Calculated properties

Ga on the Ti site in trigonal ZrTiSe3Te in P3m1, No. 156 (1 of 4 replaced) was studied in HSE12s, where its electronic DOS in a window of about ±0.4 eV centered on the Fermi energy equals 0.125 states/eV per atom.
A 2D form of rhombohedral Sb2S2Te in R3m, No. 160 (2 layers thick) was studied in HSE06+D3(BJ), where its calculated band gap equals 0.52 eV.
orthorhombic RuGa2 in Fddd, No. 70 was studied in DFT (PBEsol), where its atomic volume equals 14.0 Å³ per atom.
Within DFT (PBEsol), rhombohedral NiAg2Cu5 in R3m, No. 160 is found to have a length of lattice vector a of 2.638 Å and a lattice parameter c of 50.49 Å.
Within DFT (r2SCAN), Al2Ga3Sb3Se3 in Pmm2 is found to have an electron effective mass m* of 0.18 m0.
a hexagonal V2ZnN(10-10) slab in P6_3/mmc, No. 194 (12.4 Å thick layer) was studied in r2SCAN+rVV10, where its work function φ equals 4.19 eV.
A (11-20)-oriented film of MgIr2Zn6 (~7 Å slab cut parallel to the {10-10} planes of the hexagonal parent structure) was studied in MS-PBEl, where its work function φ equals 4.04 eV.
triclinic InGa2Al3Sb2P4 in P1, No. 1 was studied in DFT (r2SCAN), where its m_h* (harmonic average over directions) equals 0.321 m0 and its mixing energy relative to InGa2Al3Sb6 and InGa2Al3P6 in the R3 structure equals 44.14 meV/atom.
A (110)-oriented film of NbMnCoGa (ca. 10 Å thick, outermost cobalt exchanged for nickel) was studied in DFT (PBEsol), where its average nearest-neighbor distance equals 2.495 Å, its thickness between the outermost atoms equals 8.519 Å and its substituent–host nearest-neighbor distance in the film equals 2.461 Å.
Within DFT (PBEsol), orthorhombic U2TlSe6 in Immm, No. 71 is found to have an electronic DOS in a window of about ±0.2 eV centered on the Fermi energy of 1.445 states/eV per atom, a degree of spin polarisation around E_F of 91.74 % and a max. atomic spin moment m_s of 1.688 Bohr magnetons.
Bi substituting for Se (site 1 of 2) in 3R-NbSe2 in R3m (1 in 32) was studied in DFT-LDA (remark: doubtful: the cells may differ in a second way, such as a distortion that only some of them made, so their differences needn't come from the stated change), where its electronic DOS in a window of about ±0.4 eV centered on the Fermi energy equals 0.663 states/eV per atom.
a monoclinic RuNi4Al5(100) slab in C2/m, No. 12 (11.8 Å thick layer) was studied in TM (remark: doubtful: it includes the strain energy of another functional's geometry), where its E_surf equals 2.42 J m⁻².